Calculated properties

[r2SCAN] tetragonal Ge3Nb5, (001)-plane biaxial strain: -1%: out-of-plane strain normal to (001) = 0.818 %